Simulation summary

HSE06+D3(BJ) run on NbVBr6 in P-31m finished: largest spin moment on one atom = 2.505 μB